DFT results

| Formula | Space group | System | Theory | Remark | Result | expt. |
|---|---|---|---|---|---|---|
| Fe2CoNi (110) | P4/mmm, #123 | 8.1 Å film | DFT-LDA | - | surface energy σ 2.42 J/m² | - |
| ilmenite cadmium metastannate | - | - | DFT (PBEsol) | - | arithmetic mean of the Voigt and Reuss shear moduli 43.27 GPa; polycrystalline Young's modulus (Hill) 117.0 GPa; elastic modulus C11 241.9 GPa; elastic modulus C12 122.4 GPa; elastic modulus C13 84.45 GPa; elastic modulus C33 161.2 GPa | - |
| 1T-TiSe2 | P-3m1 | sheet, 3 layers | r2SCAN+D3(BJ) | - | electronic DOS in a window of about ±0.2 eV centered on the Fermi energy 0.230 states/eV per atom | - |
| α-quartz germanium dioxide | P3121, #152 | - | r2SCAN meta-GGA | - | K_0 41 GPa | bulk modulus = 26.5 GPa (quartz structure, isothermal, fitted pressure derivative 16.8, static compression) |
| Ga8Te4Se3S | P3m1 | Zn substituting for Ga (site 7 of 8), 3.12% Zn | PBE+D3(BJ) | doubtful | cell spin magnetic moment 0.001 μ_B; maximum spin magnetic moment on a single atom 0.000 μ_B | - |
| In5AlAs6 | P1, #1 | point defect Si_As (site 4 of 6), 1 in 12 | DFT (PBE) | - | ΔE_sub 1.58 eV | - |
| PbSnS2 (010) | Amm2, #38 | 10.3 Å film | rev-vdW-DF2 | - | valence band maximum below the vacuum level 5.07 eV | - |
| AuCuSn8 | C222 | - | PET-OMat-S (machine-learned potential) | - | K_0 47 GPa | - |
| TaMoS4 | P-6m2, #187 | - | DFT-LDA | doubtful | electronic DOS in a window of about ±0.4 eV centered on the Fermi energy 0.327 states/eV per atom | - |
| ordered Mg0.5Zn0.5O (11-20) | P3m1, #156 | 8.2 Å film | HSE06@PBE | - | valence band maximum below the vacuum level 7.21 eV | - |
| ordered In0.4Ga0.4Al0.2P | Cm, #8 | - | r2SCAN meta-GGA | - | direction-averaged hole mass m_h (harmonic mean) 0.249 m0 | - |
| RhCo (11-20) | R-3m, #166 | 9.1 Å film | r2SCAN meta-GGA | - | theoretical E_g 0.00 eV | - |
| ScCu3In2O6 | C2/m, #12 | - | DFT-LDA | - | theoretical E_g^dir 1.036 eV | - |
| Ba2TiTaO6 | P4/mmm, #123 | point defect Ti_i⁰, 30-atom cell | DFT (PBE) | - | largest atomic shift in the host crystal 0.455 angstrom | - |
| alpha-GeSe | Pnma | - | DFT-LDA | doubtful | effective mass of electrons 0.25 m0 | - |
| MoReS2Te2 | Imm2, #44 | point defect Te_i⁰, 24-atom cell | DFT (PBEsol) | - | electronic DOS in a window of about ±0.4 eV centered on the Fermi energy 0.331 states/eV per atom | - |
| TiGaSb | Fdd2 | (100) surface, 5.3 Å film | MACE-MPA-0 (machine-learned potential) | - | surface energy σ 0.61 J/m² | - |
| NaTl-type LiCd | Fd-3m | - | DFT (PBEsol) | - | a 6.594 angstrom; density 5.530 g/cm^3; mean nearest-neighbor separation 2.855 angstrom; min. internuclear distance 2.855 angstrom | a = 6.7 Å (γ cF16) |
| tellurium-I | - | point defect F_i⁰, 27-atom cell, from the pure elements | DFT-LDA | doubtful: it includes the strain energy of another functional's geometry | energy of formation -1.85 eV | - |
| Mo3CrN4 | P-3m1, #164 | point defect Co_Cr, 1 in 4 | HSE06 hybrid DFT | - | cell spin magnetic moment 10.84 μ_B; maximum spin magnetic moment on a single atom 2.374 μ_B | - |
| ordered Mg0.5Cd0.25Zn0.25S (11-20) | P3m1, #156 | 4.0 Å film | RPBE | doubtful: it includes the strain energy of another functional's geometry | surface energy σ 0.36 J/m² | - |
| PtSeTe | P3m1, #156 | - | PBE+D3(BJ) | - | a 3.925 angstrom; unit-cell parameter c 4.890 angstrom; density 10.22 g/cm^3; mean nearest-neighbor separation 2.611 angstrom; mean interlayer distance 4.890 angstrom | - |
| face-centered cubic gold (001) | - | 10.2 Å film | DFT (PBEsol) | - | electronic DOS in a window of about ±0.2 eV centered on the Fermi energy 0.266 states/eV per atom | - |
| MgO (magnesium oxide) | Fm-3m, #225 | (110) slab, 13.5 Å film | LAK | - | valence band maximum below the vacuum level 4.95 eV | MgO (Fm-3m): ionisation energy = 6.7 eV (MIES) |